compound & space group & functional & remark & formation energy referenced to the C2 phases of Au$_2$InAlS$_2$Se$_2$ and Ag$_2$InAlS$_2$Se$_2$ [meV per atom] \\
\hline
AgAuInAlS2Se2 & C2 & PBEsol+D3 & doubtful: it includes the strain energy of another functional's geometry & -5.014 \\